DFT results

- amorphous InGaZnO4 (a-InGaZnO4), O atom (bonded to 1 In, 1 Ga and 2 Zn; 3.43 Å from the defect) at an O vacancy holding one H (charge +1; as H on metal; the missing O was bonded to 1 Ga and 3 Zn; nearest metals Zn at 1.8 Å, Zn at 1.9 Å, Zn at 2.6 Å, Ga at 3.0 Å and In at 3.4 Å): LAK on r2SCAN geometries (remark: such values missed their lab check; a learned potential made the glass; the sign means little, as η is near 1) quadrupole coupling C_Q of ¹⁷O 1.76 MHz